Crystal, Case, Theory, Electron affinity [eV]
ZrS2, "free-standing 2D crystal, uniaxial strain εxx = -0.75%, x ∥ shortest lattice vector", HSE, 5.14